Relaxed structures from a DFT study of one impact of a neutral 25 eV Xe atom on Si(100)-(2×1), with one F on each dimer atom; incident along the normal, on a line that passes 1.31 Å from Si 2.5 Å below the top and 0.63 Å from Si 3.9 Å below the top

They can include metastable forms, forms that only their symmetry keeps from distorting, and reference structures, such as a clean host or a free molecule. Many lattices were held, and may come from another functional. Learned potentials proposed many of the starting structures, and made any amorphous part.

A slab after an impact (16 F, 32 H, 144 Si and 1 Xe atoms, net moment 1.9 μB), relaxed in r2SCAN with the first 64 atoms held:
193
Lattice="10.8715 10.8715 0 -10.8715 10.8715 0 0 0 27.2" pbc="T T F"
H 0.805 0.805 2.004
H 1.912 1.912 2.004
H -1.914 3.522 2
H 3.523 3.523 2.004
H -0.804 4.632 2
H 4.63 4.63 2.004
H -4.63 6.241 2.004
H 0.804 6.24 2
H 6.241 6.241 2.004
H -3.523 7.348 2.004
H 1.914 7.35 2
H 7.348 7.348 2.004
H -7.35 8.957 2
H -1.912 8.959 2.004
H 3.522 8.957 2
H 8.959 8.959 2.004
H -6.24 10.068 2
H -0.806 10.066 2.004
H 4.632 10.068 2
H 10.066 10.066 2.004
H -4.632 11.675 2
H 0.805 11.677 2.004
H 6.24 11.675 2
H -3.522 12.786 2
H 1.912 12.784 2.004
H 7.35 12.786 2
H -1.914 14.393 2
H 3.523 14.395 2.004
H -0.804 15.503 2
H 4.63 15.502 2.004
H 0.804 17.111 2
H 1.914 18.221 2
Si 0 0 2.927
Si -2.718 2.718 2.927
Si 2.718 2.718 2.927
Si -5.436 5.436 2.927
Si 0 5.436 2.927
Si 5.436 5.436 2.927
Si -8.154 8.154 2.927
Si -2.718 8.154 2.927
Si 2.718 8.154 2.927
Si 8.154 8.154 2.927
Si -5.436 10.872 2.927
Si 0 10.872 2.927
Si 5.436 10.872 2.927
Si -2.718 13.589 2.927
Si 2.718 13.589 2.927
Si 0 16.307 2.927
Si -1.359 1.359 4.286
Si -4.077 4.077 4.286
Si 1.359 4.077 4.286
Si -6.795 6.795 4.286
Si -1.359 6.795 4.286
Si 4.077 6.795 4.286
Si -9.513 9.513 4.286
Si -4.077 9.513 4.286
Si 1.359 9.513 4.286
Si 6.795 9.513 4.286
Si -6.795 12.231 4.286
Si -1.359 12.231 4.286
Si 4.077 12.231 4.286
Si -4.077 14.948 4.286
Si 1.359 14.948 4.286
Si -1.359 17.666 4.286
Si -2.723 5.434 5.645
Si -0.001 8.153 5.636
Si 5.376 8.201 5.593
Si -8.143 10.875 5.64
Si 8.155 10.886 5.648
Si 0.047 13.529 5.594
Si -5.432 13.59 5.64
Si 5.427 13.587 5.648
Si -2.716 16.305 5.628
Si 0.003 19.026 5.622
Si -0.023 2.738 5.658
Si 2.73 5.425 5.661
Si -5.414 8.128 5.659
Si -2.726 10.882 5.662
Si 2.715 10.875 5.658
Si 2.731 16.31 5.651
Si 6.728 6.845 6.878
Si -1.307 14.878 6.88
Si -1.385 4.076 7.015
Si -4.085 6.764 7.025
Si 1.349 6.788 6.995
Si -1.363 9.503 7
Si 4.052 9.513 7.031
Si -6.762 9.552 7.032
Si 1.358 12.215 7.041
Si 6.772 12.22 7.015
Si -9.464 12.26 7.026
Si -4.072 12.275 7.03
Si 4.059 14.928 7.026
Si -6.746 14.951 7.03
Si 1.379 17.712 6.98
Si -1.312 20.407 6.974
Si 8.066 8.23 8.2
Si 0.059 16.229 8.205
Si 5.48 5.491 8.331
Si -2.664 13.632 8.332
Si -0.007 5.434 8.357
Si -2.72 8.141 8.358
Si 2.687 8.134 8.378
Si -10.839 10.839 8.422
Si -0.018 10.845 8.385
Si -5.418 10.947 8.441
Si 5.417 10.866 8.401
Si -8.069 13.597 8.437
Si 2.688 13.6 8.422
Si 8.116 13.583 8.372
Si 5.414 16.274 8.391
Si 2.687 19.044 8.439
Si -8.248 10.765 8.69
Si -1.941 17.108 8.904
Si -3.527 15.498 9.489
Si 1.365 4.073 9.696
Si -1.38 6.77 9.732
Si 4.066 6.759 9.697
Si -4.078 9.506 9.706
Si 6.79 9.472 9.733
Si -1.396 12.224 9.705
Si 9.49 12.21 9.691
Si 4.036 17.63 9.739
Si 1.325 9.475 9.77
Si 4.049 12.219 9.78
Si 6.756 14.911 9.786
Si 1.305 14.983 9.776
Si -6.664 12.352 9.996
Si 1.212 20.237 10.019
Si -0.023 2.708 10.996
Si -5.441 8.12 11.017
Si -2.73 5.415 11.11
Si 2.744 5.381 11.069
Si -0.048 8.104 11.134
Si 5.409 8.091 11.061
Si 2.686 10.838 11.126
Si 8.193 10.813 11.066
Si -2.762 10.882 11.072
Si -0.084 13.579 11.076
Si 5.396 13.557 11.186
Si 2.63 16.373 11.167
Si -8.158 10.836 11.328
Xe -0.996 17.853 11.289
Si -5.246 13.777 11.774
Si -3.525 15.484 11.835
Si -1.364 4.031 12.414
Si 1.338 6.704 12.42
Si -4.111 6.774 12.424
Si 4.045 9.449 12.449
Si -1.439 9.482 12.442
Si 6.81 12.139 12.447
Si 1.28 12.191 12.423
Si 1.205 1.405 12.514
Si 3.984 14.944 12.483
Si -6.743 9.321 12.558
Si 6.525 6.745 12.665
Si -3.993 12.052 12.747
Si -1.395 14.686 12.726
Si 3.914 4.166 12.766
Si 9.328 9.683 12.797
Si 1.496 17.538 12.922
Si 0.39 4.939 13.67
Si 2.968 7.77 13.702
Si -3.204 8.528 13.685
Si 5.817 10.375 13.673
Si -0.402 11.152 13.7
Si 8.521 13.199 13.682
Si 2.226 13.907 13.685
Si 5.074 16.645 13.706
Si -0.619 0.657 13.839
Si 2.059 3.193 13.777
Si 7.481 8.634 13.803
Si -4.953 10.208 13.792
Si 4.651 6.087 13.931
Si -7.456 7.488 13.915
Si -2.102 12.797 13.932
Si 0.544 15.604 13.88
F -0.049 5.39 15.15
F -2.727 8.066 15.15
F 2.346 8.296 15.09
F 0.102 10.657 15.143
F 8.008 13.716 15.116
F 5.601 16.137 15.139
F 5.436 10.852 15.161
F 2.655 13.414 15.155
F 2.381 2.719 15.283
F 7.779 8.301 15.348
F -5.419 10.576 15.29
F -0.14 0.407 15.351
F 5.037 5.827 15.474
F -7.596 7.934 15.454
F -2.409 13.093 15.486
F 0.24 15.782 15.452
